compound  symmetry  system  method  remark  result
rocksalt MgO  -  oxygen divacancy (V_O–V_O), charge +1, spin 1/2, about D2h symmetry, nucleus: O with 6 Mg at 2.09 to 2.13 Å, 2.09 Å from the atom with the most spin, mean of 8 alike  PBEsol on HSE06 geometries  -  isotropic part of the ¹⁷O hyperfine tensor -7.37 MHz; anisotropic part b of the ¹⁷O hyperfine interaction (A∥ = a_iso + 2b) -2.14 MHz; e²qQ/h for ¹⁷O -0.46 MHz; net unpaired spin inside the atomic Voronoi polyhedron 0.014 electrons
the gas-phase reaction AlBr3 + H2O → AlBr2(OH) + HBr  -  -  transition-state theory on r2SCAN-D4//PBE0-D3(BJ)  not checked against measurements; the saddle lies below the separated products; the reactants first form a complex; the barrier from the reactants' complex may be much higher  log10(k_obs/s⁻¹) under pseudo-first-order conditions, 100 Pa co-reactant, 200 °C 5.2; log10(k_obs/s⁻¹) under pseudo-first-order conditions, 100 Pa co-reactant, 300 °C 5.0; log10(k_obs/s⁻¹) under pseudo-first-order conditions, 100 Pa co-reactant, 400 °C 4.8
amorphous indium gallium zinc oxide with an atomic ratio of In:Ga:Zn = 1:3:2  -  Ga atom (neighbours O at 1.82, 1.85, 1.94 and 1.94 Å; nearest metal Zn at 2.94 Å; 7.2 Å from the defect) at an O vacancy (charge +1; the missing O was bonded to 2 Ga and 1 Zn; nearest metals Zn at 2.0 Å, Ga at 2.3 Å, Ga at 2.4 Å, Ga at 3.0 Å and In at 3.4 Å)  HSE06 on r2SCAN geometries  not checked against measurements; a learned potential made the glass; this method's Ga and In couplings were 30 to 70% too small in two measured radicals; the isotropic part lacks core polarization; this form is never the stable one in HSE06  A_iso(⁶⁹Ga) 44.0 MHz; principal value of A(⁶⁹Ga) with the smallest magnitude 42.2 MHz; intermediate-magnitude ⁶⁹Ga A-tensor principal component 42.3 MHz; largest-magnitude principal value of the ⁶⁹Ga hyperfine tensor 47.7 MHz
an isolated pair of neutral Sr and Cs atoms  -  lowest electronic state found, relative to the separate atoms  scalar-relativistic Hartree-Fock  not checked against measurements  interaction potential at an internuclear distance of 2.4 Å 5.543 eV; interaction potential at an internuclear distance of 2.6 Å 3.648 eV; interaction potential at an internuclear distance of 2.8 Å 2.526 eV; interaction potential at an internuclear distance of 3 Å 1.820 eV; interaction potential at an internuclear distance of 3.25 Å 1.250 eV; interaction potential at an internuclear distance of 3.5 Å 0.879 eV
amorphous indium gallium zinc oxide with an atomic ratio of In:Ga:Zn = 1:2:1  -  Ga atom (bonded to 4 O at 1.85 to 1.87 Å), defect-free, melt-quenched sample 3  LAK on r2SCAN geometries  such values missed their lab check; a learned potential made the glass; the sign means little, as η is near 1  ⁷¹Ga quadrupole coupling C_Q (eQV_zz/h) 12.4 MHz
aqueous-phase rupture of the Si–O linkage in SiF3-OGe(OH)3, a cluster mimicking the oxide on SiGe, by HF in the presence of H3O⁺  -  1 M pre-complexed etchant, +3 explicit H2O, associative route  r2SCAN-D4/SMD//B3LYP-D4  this method missed its lab check  relative Gibbs energy of the pre-reactive complex (25 °C, separated reactants as zero) 17.1 kJ mol⁻¹; ΔG at 25 °C from the separated reactants to the first transition state (Si–F bond formation with hydrogen transfer) 33.3 kJ mol⁻¹; Gibbs energy change from the separated reactants to the first intermediate (adduct) at 25 °C 9.5 kJ mol⁻¹; G(TS2) − ΣG(isolated reactants) for the Si–O bond-forming step at 25 °C 28.2 kJ mol⁻¹; ΔG(separated reactants → adduct Int2) at 25 °C 27.4 kJ mol⁻¹; Gibbs free energy change for forming the third intermediate (adduct) from the isolated reactants at 25 °C 16.3 kJ mol⁻¹
rhombohedral GaInZnO4  R3m  Ta on the Zn site (Ta_Zn), ordered structure, charge state +3, phonon-carrier scattering neglected, defect concentration 1×10²⁰ cm⁻³, directionally averaged  PBEsol (partly with r2SCAN force constants) + T-matrix and Boltzmann transport  the same calculation in r2SCAN missed its lab check on dopants that give free carriers; the defect's scattering is probably a little low; the real, disordered material conducts heat much less well  κ_L at 200 K 24.0 W/m-K; κ_L at 400 K 12.0 W/m-K; κ_L at 600 K 8.10 W/m-K
surface decomposition of SiBrCl3* to SiCl3* + Br* on the Si termination of tetragonal-phase WSi2(112)  -  -  r2SCAN+rVV10//rev-vdW-DF2  the same calculation in rev-vdW-DF2 missed its lab check  activation barrier relative to the adsorbed reactant 0.49 eV; energy of the activated complex relative to the reactant in the gas phase 0.03 eV
bare Mo(110) slab  -  surface Mo atom (bonded to 10 Mo, and to 2 C of the adsorbate; 0.1 Å above the adsorbate-free surface's top heavy atom) beside intact adsorbed C2H4, areal coverage of 0.89 per square nanometer  r2SCAN+rVV10  at best metastable, as a reacted form is lower  smallest bonded Mo–Mo distance 2.68 Å; upper end of the Mo–Mo bond-length range 3.17 Å; closest Mo–C contact distance to the adsorbate 2.18 Å; d_max(Mo–C) to the adsorbate 2.41 Å
β-Si3N4(0001) slab terminated by 6.0 NH2 and 6.0 NH per square nanometer of surface  -  Cl atom (in Cl4H2NSi2; bonded to Si; Cl-Si 2.09 Å) of the adsorbed product of the step N-Si(SiCl3)Cl2* + NH3 → N-Si(SiCl3)Cl(NH2)* + HCl (earlier: Si2Cl6 binds at N-H and loses Cl as HCl; SiCl3 = trichlorosilyl), areal coverage of 0.67 per square nanometer  HSE06 ΔSCF on r2SCAN+rVV10 geometries  not checked against measurements; the product may have lower forms  Cl 2p3/2 core-electron binding energy shift (ΔCEBE) relative to Cl bound to Si in an isolated Si2Cl6 molecule -2.70 eV
TS for the gas-phase reaction of SiCl(CH3)3 with cyclo[OSiH2OSiH2OSiH2] to give Si(CH3)3(OSiH2OSiH2OSiH2Cl)  -  singlet path; second reactant: a molecular model of a siloxane ring of three Si; surface modeled: silica  ωB97X-D3(BJ)  -  unsigned imaginary frequency ν_i 150 1/cm; net Hirshfeld charge on the first reactant moiety -0.06 e
w-AlN with a 180° domain wall on (31-40)  -  kinked IDB*, kink spacing 3½ cells, migrating by kink motion, +5% biaxial strain perpendicular to the polar axis  r2SCAN+rVV10  this method missed its lab check  excess thickness due to the domain wall 4 pm
bare Si(100), with buckled dimers (p(2×2)) versus amorphous Si3N4 with 4.3 NH2 and 4.3 NH per nm²  -  initial uptake of Si2H6 with no inhibitor, gas-phase precursor at a pressure of 10 Pa  transition-state theory on HSE06-D3(BJ)//r2SCAN+rVV10 (no better than guessing on published processes)  r2SCAN+rVV10 missed its lab check on sticking probabilities; first steps on ideal surfaces, not a film's selectivity; one patch of a glass that a learned potential made; the slab has a lower form; this approach missed its lab check on selectivity; uptake on Si3N4 may be too low  log10[r_uptake(bare Si)/r_uptake(Si3N4)] at 400 °C 8.2
zincblende Si0.5Ge0.5  -  vacancy on the Si sublattice (V_Si), chemically ordered alloy, total spin moment of 2 μ_B in the 0 charge state and 3 μ_B in the -1 charge state, with the 0 state in a metastable geometry  HSE06  the spin is unsure; such energies were too low in their lab check  vertical PL energy, conduction band electron captured by the defect at q = 0 0.61 eV; vertical optical transition energy for electron ionization at q = -1 0.82 eV; vertical emission energy for radiative capture of a hole by the defect in charge state -1 0.27 eV; vertical photoionization energy for hole emission from charge state 0 0.49 eV
monoclinic HfO2  P21/c  F on O's site next to Si on Hf's site, in its lowest form at each charge  r²SCAN  not checked against measurements  relaxation volume in charge state 0 1.9 Å^3
decomposition of surface-bound CH3C(N)NC(CH2)CHO to surface-bound CH3C(N)NC(CH2)CO and hydrogen adatom on Cu(111)  -  -  harmonic transition-state theory on optB88-vdW//rev-vdW-DF2  the same calculation in rev-vdW-DF2 missed its lab check on barriers  log10 k_fwd (s⁻¹) at 200 °C 3.1; log10 k_fwd (s⁻¹) at 300 °C 5.0; log10 k_fwd (s⁻¹) at 400 °C 6.2; base-10 logarithm of the per-site reverse rate constant in s⁻¹ at 300 °C and unit coverages 8.5
bare CoSi2(111), ending in a Si-Co-Si trilayer  -  N atom (bonded to 2 C and Zr, and to Si of the surface; one of 3 alike) of intact adsorbed Zr(NEtMe)4, coverage 0.91 per nm²  r2SCAN+rVV10  -  shortest N–C bond length 1.48 Å; longest N–C bond length 1.50 Å; interatomic distance between bonded N and Zr atoms 2.34 Å; d(N–Si_surf) 1.87 Å; height above the topmost non-hydrogen atom of the adsorbate-free surface 2.0 Å
breaking of the Si-N bond of the SiN_x model cluster Si(NHSiH3)3-NH2 by the HF/H3O⁺ pair in water  -  1 M pre-complexed etchant, +3 explicit H2O, associative route  r2SCAN-D4/SMD//B3LYP-D4  this method missed its lab check; ωB97M-V's Si-N barriers are far below those from measured etch rates  free energy of activation ΔG_act (25 °C, max. rise from reactants or any prior minimum) 44.1 kJ mol⁻¹; common logarithm of the transition-state theory (TST) rate per bond per second with 1 molar pre-associated etchant at 25 °C 5.1
amorphous indium gallium zinc oxide with an atomic ratio of In:Ga:Zn = 10:1:1  -  In atom (neighbours O at 2.04, 2.08, 2.19, 2.21 and 2.23 Å; nearest metal Ga at 3.11 Å; 4.12 Å from the defect) at interstitial H (charge 0; as H on metal; nearest metals Zn at 1.7 Å, In at 2.2 Å, In at 2.8 Å, In at 3.0 Å and Ga at 3.2 Å)  LAK on r2SCAN geometries  a learned potential made the glass; the structure isn't a minimum in HSE06; this form is never the stable one in HSE06  site-projected s spin magnetisation (PAW sphere) -0.003 electrons; p-orbital spin population in the atom's PAW sphere 0.000 electrons; d spin density integrated over the atom's PAW sphere 0.004 electrons
gaseous W(CO)2  -  name: dicarbonyltungsten  ωB97M-V//ωB97X-D3(BJ)  -  W 5d contribution to the orbital from which the electron is removed in vertical ionisation 68 %; O 2p contribution to the orbital from which the electron is removed in vertical ionisation 19 %; C 2p contribution to the orbital from which the electron is removed in vertical ionisation 11 %; root-mean-square radius of the orbital emptied on vertical ionisation 1.7 Å
reactant-side complex (gas-phase protolysis, NbBr5 + HCOOH → Nb(HCOO)Br4 + HBr)  -  calculated as a singlet  ωB97M-V//ωB97X-D3(BJ)  not checked against measurements  enthalpy at 298 K with respect to the infinitely separated reactants -74.0 kJ mol⁻¹
TaCp(CO) adsorbed on Al-terminated Al3Ta(110)  -  -  rev-vdW-DF2  -  shortest Ta-Al distance (adsorbate Ta, surface Al) 2.68 Å; minimum Ta(ads)-Ta(surf) bond distance 3.28 Å; shortest C-Al distance (adsorbate C, surface Al) 2.12 Å; shortest C-Ta distance (adsorbate C, surface Ta) 2.30 Å; shortest O-Al distance (adsorbate O, surface Al) 1.83 Å; longest Ta–C bond in the adsorbed species 2.41 Å
intermediate of the gas-phase ligand exchange Ti(N(CH3)2)2Cl2 + AlH3 → TiH(N(CH3)2)Cl2 + AlH2(N(CH3)2)  -  S = 0, new bonds formed and old bonds not yet broken  ωB97X-D3(BJ)  -  r_Ti–N (bond cleaved in the reaction) 2.07 Å; Mayer bond index of the Ti-N bond that the reaction cleaves 0.63; r_Al–H (bond cleaved in the reaction) 1.68 Å; Mayer bond index of the Al-H bond that the reaction cleaves 0.53; Ti–H distance (bond formed in the reaction) 1.92 Å; Mayer bond order of the Ti–H bond formed in the reaction 0.42
Ru(0001) (clean surface)  -  reaction [C4H7O2]* + HfCl4 → Cl* + [C4H7O2]HfCl3* at a full inhibitor layer of butanoic acid (bound by nPrCOOH → C4H7O2* + ½ H2; 6.3 per nm²), less one molecule per cell,, surface cell area 1.57 nm²  rev-vdW-DF2//r2SCAN+rVV10  not checked against measurements  reaction energy before product desorption, relative to the separated reactants 0.43 eV